DFT results

| Compound | Symmetry | Case | Method | Remark | Result |
|---|---|---|---|---|---|
| ZB gallium monoarsenide | - | vacant arsenic site adjacent to carbon replacing arsenic (VAs–CAs), net magnetization 1 μB (q = -1), 0 μB (q = -2) | HSE06 + one-dimensional multiphonon theory | one charge is never the lowest (negative U); the pair isn't bound at some charges; one vibration describes it poorly; such values missed their lab check badly, and real capture can be far faster | electron-capture cross section of the -1 charge state at 300 K, direct multiphonon process 4.2e-16 cm²; electron-capture cross section of the -1 charge state at 150 K, direct multiphonon process 3.1e-17 cm²; electron-capture cross section of the -1 charge state at 450 K, direct multiphonon process 9e-16 cm²; direct multiphonon rate coefficient for electron capture at T = 300 K into the defect with initial charge q = -1 2e-08 cm³/s; thermal activation energy of σn near 300 K, electron capture at q = -1 0.06 eV |
| rhombohedral LaAlO3 | R-3c | N on O's site, net spin 0 μB at charge +3 and 1 μB at charge +2, in a metastable form at charge +2 | HISS + one-dimensional multiphonon theory with HSE06 coupling | it has rearranged away from the named sites; one charge is never the lowest (negative U); from an extrapolated curve; near or past the s-wave limit, so it only shows fast capture; such values missed their lab check badly, and real capture can be far faster | electron-capture cross section of the +3 charge state at 300 K, direct multiphonon process 2.7e-13 cm² |
| beta-gallium sesquioxide | C2/m | vacant gallium site adjacent to sulfur replacing oxygen (VGa–SO), mean bond lengths 1.84 Å to the 4 O neighbours of the Ga site and 1.87 Å to the 3 Ga neighbours of the O site, net magnetization 1 μB at charge 0 and 0 μB at charge -1 | HSE06 + one-dimensional multiphonon theory | the same atoms are lower as another defect; such values missed their lab check badly, and real capture can be far faster | electron-capture cross section of the 0 charge state at 300 K, direct multiphonon process 1.9e-16 cm²; electron-capture cross section of the 0 charge state at 150 K, direct multiphonon process 3.3e-16 cm²; electron-capture cross section of the 0 charge state at 450 K, direct multiphonon process 1.4e-16 cm²; direct multiphonon rate coefficient for electron capture at T = 300 K into the defect with initial charge q = 0 4.4e-09 cm³/s; thermal activation energy of σn near 300 K, electron capture at q = 0 -0.02 eV |
| corundum (aluminum(III) oxide) | - | silver interstitial defect (Ag_i), net magnetization 0 μB (q = +1), 1 μB (q = 0) | r2SCAN + one-dimensional multiphonon theory with HSE06 coupling | the same atoms are lower as another defect; one charge is never the lowest (negative U); from an extrapolated curve; near or past the s-wave limit, so it only shows fast capture; such values missed their lab check badly, and real capture can be far faster | electron-capture cross section of the +1 charge state at 300 K, direct multiphonon process 3.3e-13 cm² |
| m-hafnium(IV) oxide | - | vacant oxygen site adjacent to lutetium replacing hafnium (VO–LuHf), O site with 3 Hf ligands, mean bond length 2.08 Å, net spin moment 0 μB when the charge is -1 and 1 μB when it is -2 | DD-r2SCAN + one-dimensional multiphonon theory with HSE06 coupling | the pair isn't bound at some charges; from an extrapolated curve; such values missed their lab check badly, and real capture can be far faster | electron-capture cross section of the -1 charge state at 300 K, direct multiphonon process 6.8e-17 cm² |
| wurtzite GaN | P63mc | B on Ga's site next to Fe on Ga's site, net spin 5 μB at charge 0 and 4 μB at charge -1 | HISS + one-dimensional multiphonon theory with HSE06 coupling | other routes probably dominate; such values missed their lab check badly, and real capture can be far faster | electron-capture cross section of the 0 charge state at 300 K, direct multiphonon process 3.4e-20 cm² |
| 4H-carborundum | P6_3mc | scandium replacing silicon adjacent to scandium replacing silicon (ScSi–ScSi), kk configuration on Si sites, total magnetic moment 0 μ_B for q = 0 and 1 μ_B for q = -1, metastable configuration for q = -1 | DD-r2SCAN + one-dimensional multiphonon theory with HSE06 coupling | the spin is unsure; may be a broken-symmetry spin state; from an extrapolated curve; near or past the s-wave limit, so it only shows fast capture; such values missed their lab check badly, and real capture can be far faster | direct NMP hole capture cross section, 300 K, charge state -1 6.3e-14 cm² |
| diamond cubic elemental silicon | Fd-3m | substitutional nitrogen atom adjacent to a substitutional germanium atom (NSi–GeSi), net magnetization 1 μB (q = 0), 0 μB (q = -1) | DD-r2SCAN + one-dimensional multiphonon theory with HSE06 coupling | from an extrapolated curve; other routes probably dominate; such values missed their lab check badly, and real capture can be far faster | direct NMP hole capture cross section, 300 K, charge state -1 1.1e-17 cm² |
| rutile tin(IV) oxide | P4_2/mnm | molybdenum replacing tin (MoSn), net magnetization 0 μB (q = +2), 1 μB (q = +1) | HISS + one-dimensional multiphonon theory with HSE06 coupling | other routes probably dominate; such values missed their lab check badly, and real capture can be far faster | electron-capture cross section of the +2 charge state at 300 K, direct multiphonon process 7.9e-20 cm² |
| cuprite (red copper oxide) | - | hydrogen interstitial defect (H_i), total magnetic moment 0 μB for q = +1 and 1 μB for q = 0, metastable configuration at q = +1 | r2SCAN + one-dimensional multiphonon theory with HSE06 coupling | from an extrapolated curve; other routes probably dominate; such values missed their lab check badly, and real capture can be far faster | electron-capture cross section of the +1 charge state at 300 K, direct multiphonon process 8.7e-22 cm² |
| anatase TiO2 | I41/amd | vacancy of Ti, net spin 2 μB at charge 0 and 1 μB at charge -1, in a metastable form at charge 0 | HSE06 + one-dimensional multiphonon theory | one charge is never the lowest (negative U); one vibration describes it poorly; the host also self-traps holes; from an extrapolated curve; such values missed their lab check badly, and real capture can be far faster | direct NMP hole capture cross section, 300 K, charge state -1 1.8e-14 cm²; direct NMP hole capture cross section, 150 K, charge state -1 3.7e-14 cm²; direct NMP hole capture cross section, 450 K, charge state -1 1.1e-14 cm²; direct multiphonon rate coefficient for hole capture at T = 300 K into the defect with initial charge q = -1 1.7e-07 cm³/s; Ea(σp) near 300 K, q = -1 before capture -0.03 eV |
| cubic zinc monosulfide | - | scandium replacing zinc (ScZn), net magnetization 0 μB (q = +1), 1 μB (q = 0) | r2SCAN + one-dimensional multiphonon theory with HSE06 coupling | other routes probably dominate; such values missed their lab check badly, and real capture can be far faster | electron-capture cross section of the +1 charge state at 300 K, direct multiphonon process 2.9e-20 cm² |
| β-trisilicon tetranitride | - | carbon replacing silicon adjacent to carbon replacing silicon (CSi–CSi), total magnetic moment 0 μB for q = 0 and 1 μB for q = -1, metastable configuration at q = -1 | DD-r2SCAN + one-dimensional multiphonon theory with HSE06 coupling | one charge is never the lowest (negative U); the pair isn't bound at some charges; other routes probably dominate; such values missed their lab check badly, and real capture can be far faster | direct NMP hole capture cross section, 300 K, charge state -1 3.4e-24 cm² |
| c-diindium trioxide | - | arsenic replacing oxygen (AsO), total magnetic moment 0 μB for q = +3 and 1 μB for q = +2, metastable configuration at q = +3 | r2SCAN + one-dimensional multiphonon theory with HSE06 coupling | it has rearranged away from the named sites; a lower electronic state was found; one charge is never the lowest (negative U); one vibration describes it poorly; from an extrapolated curve; other routes probably dominate; such values missed their lab check badly, and real capture can be far faster | electron-capture cross section of the +3 charge state at 300 K, direct multiphonon process 3.6e-21 cm² |
| cubic scandium sesquioxide | Ia-3 | nitrogen replacing oxygen (NO), net magnetization 1 μB (q = +2), 0 μB (q = +1) | HISS + one-dimensional multiphonon theory with HSE06 coupling | such values missed their lab check badly, and real capture can be far faster | direct NMP hole capture cross section, 300 K, charge state +1 1.8e-20 cm² |
| zinc blende gallium monophosphide | - | platinum replacing gallium (PtGa), net magnetization 1 μB (q = -2), 0 μB (q = -3) | HISS + one-dimensional multiphonon theory with HSE06 coupling | such values missed their lab check badly, and real capture can be far faster | electron-capture cross section of the -2 charge state at 300 K, direct multiphonon process 2.1e-18 cm² |
| magnesium monoxide | Fm-3m | platinum replacing magnesium (PtMg), net magnetization 2 μB (q = 0), 1 μB (q = -1) | DD-r2SCAN + one-dimensional multiphonon theory with HSE06 coupling | from an extrapolated curve; such values missed their lab check badly, and real capture can be far faster | electron-capture cross section of the 0 charge state at 300 K, direct multiphonon process 4.7e-16 cm² |
| 2H-moly disulfide | - | hydrogen interstitial defect (H_i), net magnetization 0 μB (q = +1), 1 μB (q = 0) | r2SCAN + one-dimensional multiphonon theory with HSE06 coupling | one vibration describes it poorly; from an extrapolated curve; other routes probably dominate; near or past the s-wave limit, so it only shows fast capture; such values missed their lab check badly, and real capture can be far faster | electron-capture cross section of the +1 charge state at 300 K, direct multiphonon process 3.4e-13 cm² |
| hexagonal La2O3 | P-3m1 | Ni on La's site, net spin 5 μB at charge +2 and 4 μB at charge +1 | DD-r2SCAN + one-dimensional multiphonon theory with HSE06 coupling | the same atoms are lower as another defect; the spin is unsure; one vibration describes it poorly; the host also self-traps holes; from an extrapolated curve; such values missed their lab check badly, and real capture can be far faster | direct NMP hole capture cross section, 300 K, charge state +1 2.8e-16 cm² |
| zincite (zinc monoxide) | - | vacant zinc site adjacent to copper replacing zinc (VZn–CuZn), net magnetization 3 μB (q = 0), 2 μB (q = -1) | r2SCAN + one-dimensional multiphonon theory with HSE06 coupling | near or past the s-wave limit, so it only shows fast capture; such values missed their lab check badly, and real capture can be far faster | direct NMP hole capture cross section, 300 K, charge state -1 1.8e-13 cm² |
| tetragonal SrTiO3 | I4/mcm | Tc on Ti's site, net spin 1 μB at charge +2 and 2 μB at charge +1 | HSE06 + one-dimensional multiphonon theory | the carrier changes its orbital on the way; depends on the cell's size; may include a distortion of the host itself; from an extrapolated curve; depends on where the coupling is taken; such values missed their lab check badly, and real capture can be far faster | direct NMP hole capture cross section, 300 K, charge state +1 1.3e-17 cm²; direct NMP hole capture cross section, 150 K, charge state +1 9.8e-18 cm²; direct NMP hole capture cross section, 450 K, charge state +1 1.8e-17 cm²; direct multiphonon rate coefficient for hole capture at T = 300 K into the defect with initial charge q = +1 8.6e-11 cm³/s; Ea(σp) near 300 K, q = +1 before capture 0.02 eV |
| InGaZnO4 | P2/m | Li on Zn's site next to N on O's site, with its cations ordered, on the O site with 2 Ga + 2 Zn neighbours at a mean 2.03 Å, net spin 1 μB at charge +1 and 0 μB at charge 0 | DD-r2SCAN + one-dimensional multiphonon theory with HSE06 coupling | one charge is never the lowest (negative U); from an extrapolated curve; such values missed their lab check badly, and real capture can be far faster | direct NMP hole capture cross section, 300 K, charge state 0 5.1e-16 cm² |
| w-aluminium nitride | - | iron replacing aluminum (FeAl), net magnetization 5 μB (q = 0), 4 μB (q = -1) | HSE06 + one-dimensional multiphonon theory | other routes probably dominate; such values missed their lab check badly, and real capture can be far faster | electron-capture cross section of the 0 charge state at 300 K, direct multiphonon process 5.6e-24 cm²; electron-capture cross section of the 0 charge state at 150 K, direct multiphonon process 5.8e-24 cm²; electron-capture cross section of the 0 charge state at 450 K, direct multiphonon process 9.4e-24 cm²; direct multiphonon rate coefficient for electron capture at T = 300 K into the defect with initial charge q = 0 1.2e-16 cm³/s; thermal activation energy of σn near 300 K, electron capture at q = 0 0.02 eV |
| cubic yttrium sesquioxide | Ia-3 | silicon replacing yttrium (SiY), at the Y site with 6 O neighbors (average distance 2.28 Å), spin moment 1 μB in the 0 charge state and 0 μB in the -1 charge state, with the -1 charge state in a metastable structure | HSE06 + one-dimensional multiphonon theory | one charge is never the lowest (negative U); a lower electronic state was found; such values missed their lab check badly, and real capture can be far faster | electron-capture cross section of the 0 charge state at 300 K, direct multiphonon process 1.8e-16 cm²; electron-capture cross section of the 0 charge state at 150 K, direct multiphonon process 6.6e-18 cm²; electron-capture cross section of the 0 charge state at 450 K, direct multiphonon process 7.5e-16 cm²; direct multiphonon rate coefficient for electron capture at T = 300 K into the defect with initial charge q = 0 2.9e-09 cm³/s; thermal activation energy of σn near 300 K, electron capture at q = 0 0.11 eV |
| ordered Hf0.5Zr0.5O2 | Pc | hydrogen interstitial defect adjacent to carbon replacing oxygen (H_i–C_O), 1Hf+2Zr-coordinated O site (mean 2.11 Å), net spin polarization 0 μB in the +1 charge state and 1 μB in the 0 charge state | DD-r2SCAN + one-dimensional multiphonon theory with HSE06 coupling | a lower electronic state was found; one charge is never the lowest (negative U); one vibration describes it poorly; from an extrapolated curve; near or past the s-wave limit, so it only shows fast capture; such values missed their lab check badly, and real capture can be far faster | electron-capture cross section of the +1 charge state at 300 K, direct multiphonon process 4.5e-13 cm² |
| monoclinic ZrO2 | P21/c | La on Zr's site, net spin 2 μB at charge +1 and 1 μB at charge 0 | DD-r2SCAN + one-dimensional multiphonon theory with HSE06 coupling | the same atoms are lower as another defect; the host also self-traps holes; from an extrapolated curve; near or past the s-wave limit, so it only shows fast capture; such values missed their lab check badly, and real capture can be far faster | direct NMP hole capture cross section, 300 K, charge state 0 6.7e-14 cm² |
| zinc-blende InP | F-43m | Cu on In's site, net spin 2 μB at charge 0 and 1 μB at charge -1 | HSE06 + one-dimensional multiphonon theory | from an extrapolated curve; near or past the s-wave limit, so it only shows fast capture; such values missed their lab check badly, and real capture can be far faster | direct NMP hole capture cross section, 300 K, charge state -1 6.3e-14 cm²; direct NMP hole capture cross section, 150 K, charge state -1 4.8e-14 cm²; direct NMP hole capture cross section, 450 K, charge state -1 7.1e-14 cm²; direct multiphonon rate coefficient for hole capture at T = 300 K into the defect with initial charge q = -1 8.9e-07 cm³/s; Ea(σp) near 300 K, q = -1 before capture 0.01 eV |